Computed values

Ru₃RhAl₄ (space group I4/mmm) by r2SCAN -> a 4.208 angstrom, unit cell dimension c 11.95 angstrom, D_calc 8.069 g/cm3, average distance from each atom to its closest neighbor 2.575 angstrom, shortest nearest-neighbor distance 2.573 angstrom
HfTi5C3 (space group C2/m), Zr substituting for Hf, 1 in 4 by r2SCAN -> a 9.713 angstrom, b-axis lattice constant 7.073 angstrom, unit cell dimension c 7.985 angstrom, average of the 3 shortest interatomic distances from the doping site 2.224 angstrom, change in average atomic volume 0.259 %
Mo₂ReSnS₈ (space group Cm), vanadium-on-Mo substitution, 1/4 substitution by r2SCAN+rVV10 -> a 6.664 angstrom, b-axis lattice constant 24.18 angstrom, unit cell dimension c 3.232 angstrom, average of the 6 shortest interatomic distances from the doping site 2.384 angstrom, change in average atomic volume -0.731 %
Sr₂AsCl (space group R-3m) by r2SCAN -> a 4.513 angstrom, unit cell dimension c 21.29 angstrom